DFT results

Ag2ScO4 [I4_1/a, no. 88] by r2SCAN meta-GGA => density of states within about 0.4 eV of the Fermi level 0.506 states/eV per atom
VTi3C2 [P6_3/mmc, no. 194] by SG4 (remark: doubtful: the cells may differ in a second way, such as a distortion that only some of them made, so their differences needn't come from the stated change) => density of states within about 0.4 eV of the Fermi level 0.755 states/eV per atom
Al4NiCo2Ru [P4/mmm, no. 123] by HSE06 hybrid DFT => density of states within about 0.4 eV of the Fermi level 0.219 states/eV per atom
CuNiIrS4 [Imma], Nb substituting for Ir, 1 in 4 by DFT (PBEsol) => density of states within about 0.4 eV of the Fermi level 0.421 states/eV per atom
Zr2Ta3Ge4 [P21/c] by DFT (PBEsol) => density of states within about 0.4 eV of the Fermi level 0.364 states/eV per atom, shear modulus (Hill average) 102.9 GPa, Young's modulus (Hill average) 258.6 GPa, Poisson's ratio (Hill average) 0.256, longitudinal speed of sound in a polycrystal 5.348 km/s, transverse speed of sound in a polycrystal 3.063 km/s
Al2CrTi3C2 [P3m1, no. 156] by r2SCAN meta-GGA => density of states within about 0.4 eV of the Fermi level 0.458 states/eV per atom
YMg4Sr3 [P4/mmm, no. 123] by DFT (PBEsol) => density of states within about 0.4 eV of the Fermi level 0.911 states/eV per atom
6H-FeBaO3, iridium incorporated on the iron sublattice (site 1 of 2), sublattice concentration 1/6 by r2SCAN+rVV10 => density of states within about 0.4 eV of the Fermi level 0.189 states/eV per atom, spin polarisation near the Fermi level -20.81 %, net spin moment of the cell 22.98 μB, largest spin moment on one atom 3.912 μB
Sn9La2Mg [P4/mmm, no. 123], neutral vacancy on the tin sublattice (site 3 of 4), 24-atom supercell by HSE06 hybrid DFT => density of states within about 0.4 eV of the Fermi level 0.476 states/eV per atom
Al2ZnTa [P4/mmm, no. 123], molybdenum incorporated on the tantalum sublattice, sublattice concentration 1/8 by DFT (PBEsol) => density of states within about 0.4 eV of the Fermi level 0.469 states/eV per atom
Ni3PtCo4 [Pmma, no. 51], zinc incorporated on the nickel sublattice (site 3 of 3), sublattice concentration 1/12 by r2SCAN meta-GGA => density of states within about 0.4 eV of the Fermi level 0.831 states/eV per atom, spin polarisation near the Fermi level -68.06 %, net spin moment of the cell 40.32 μB, largest spin moment on one atom 2.065 μB
Ga3CuAu4La2 [P-4m2, no. 115], palladium incorporated on the gold sublattice (site 3 of 3), with 12.5% palladium by HSE06 hybrid DFT => density of states within about 0.4 eV of the Fermi level 0.480 states/eV per atom